Computed values

Within r²SCAN+rVV10, Ru2AgP3 [#6] is found to have a volume of 14.7 Å3/atom.